- bare W(110), reaction Ru(dmpd)2 → C14H21Ru* + H* (by C-H scission; Ru(dmpd)2 = bis(2,4-dimethylpentadienyl)ruthenium), 1.13 nm² cell, gas at 10 Pa: transition-state theory on rev-vdW-DF2//r²SCAN+rVV10 (remark: this method missed its lab check on sticking probabilities; crowded by its periodic images) log10 of the back-reaction rate constant in s⁻¹ at 250 °C 3.1, log10 of the reaction probability per surface collision at 250 °C 0.0
- a-Si3N4 with 4.3 NH2/nm² and 4.3 NH/nm², reaction BuCCH → C6H10* (in which the surface's Si-N bond parts; BuCCH = 1-hexyne), 1.16 nm² cell, gas at 10 Pa: transition-state theory on HSE06-D3(BJ)//r²SCAN+rVV10 (remark: r2SCAN+rVV10 missed its lab check on sticking probabilities; its edge-sharing tetrahedra may be unusually reactive; one patch of a glass that a learned potential made; the slab has a lower form; with estimated vibrations) log10 of the site-normalised net rate (s⁻¹) at 150 °C, parallel reactions not considered -18.1, log10 of the site-normalised net rate (s⁻¹) at 250 °C, parallel reactions not considered -14.8, log10 of the site-normalised net rate (s⁻¹) at 350 °C, parallel reactions not considered -12.6, log10 of the site-normalised net rate (s⁻¹) at 450 °C, parallel reactions not considered -10.9
- H-covered GaN(000-1), neutral Si atom on Ga's site, H on three top atoms in four, 1.05 nm² cell: RPBE//r²SCAN+rVV10 (remark: r2SCAN+rVV10 missed its lab check; the polar slab has an unscreened field) segregation energy from layer 6 to layer 4, negative if favorable -0.02 eV
- Zn at the Σ5 (210)[001] symmetric tilt grain boundary in fcc Ir, one solute atom per 0.83 nm²: DFT (PBEsol) (remark: only its sign in r2SCAN was checked against measurements; the fracture surfaces are metastable) Rice-Wang ΔW_sep per solute, most favorable free-surface site on either side of the fracture (< 0 embrittling) -1.29 eV